## Si(111):H (1 H per top Si) + 2.6 HF/nm², recoil ejection of SiF3 from the surface, 1.15 nm² cell, 0 K, initial velocity along the outward normal given to the whole SiF$_{3}$ unit, which is anchored by 1 Si-Si bond and whose Si sits 0.65 Å below the top atom
r2SCAN results
length of its Si-Si bond to the surface (before the kick): 2.32 Å
mean Si-F bond length within the group (before the kick): 1.59 Å
total Bader charge of the group (before the kick): -0.44 e